First-principles data

When Sn6Te3Se2 (#12) is calculated with PET-OMAD-S (machine-learned potential) (remark: doubtful: the cell and its end members may not have kept one structure), the mixing energy relative to Sn6Se5 and Sn6Te5 in the C2/m structure is -7.605 meV atom⁻¹.